Computed values

compound; space group; theory; remark; formation energy [eV per atom]
Ti4AlInN2; P-6m2; PW91; doubtful: it includes the strain energy of another functional's geometry; -1.15
GeBiIn3Te7; P3m1; MACE-MPA-0 (machine-learned potential); doubtful: it includes the strain energy of another functional's geometry; -0.24
CdS2Te2Zn3; P-4m2, #115; MACE-MPA-0 (machine-learned potential); -; -0.57
Ti2N2O; Cmc21; PBEsol; -; -1.90
Ca2O6SnTi; P4/mmm, #123; LAK; doubtful: it includes the strain energy of another functional's geometry; -2.89
Au2GeO2; C2/c, #15; PBE; -; -0.37
HfO6Pb2Ti; Pmm2, #25; r2SCAN; doubtful: it includes the strain energy of another functional's geometry; -2.71
SiSn; P6_3/mmc, #194; PBE; -; 0.40
Co2NiSi6; P-3m1, #164; PET-OMat-S (machine-learned potential); -; -0.44
V2FeAu; P4/mmm; PBEsol; -; 0.02
Re2S3Te; P3m1; r2SCAN; doubtful: it includes the strain energy of another functional's geometry; -0.17
Ga4InSb5; I-4, #82; MACE-MPA-0 (machine-learned potential); -; -0.15